Calculated properties

tetragonal Li₃VO₄ (space group I-42m, #121) by DFT-r2SCAN → E_form -2.54 eV/atom